Simulation summary

| Formula | Method | Remark | Intrinsic activation energy of the surface step, from the adsorbed reactant [eV] |
|---|---|---|---|
| decomposition of adsorbed Ru(PF₂)₂ to adsorbed Ru(PF₂) and adsorbed PF₂ on the Ru(0001) surface | RPBE//rev-vdW-DF2 | the saddle has no imaginary mode on a rigid slab | 0.28 |